Simulation summary

1. potassium cadmium bromide K4CdBr6 in R-3c: r2SCAN and r2SCAN+rVV10 static dielectric constant ε0 6.2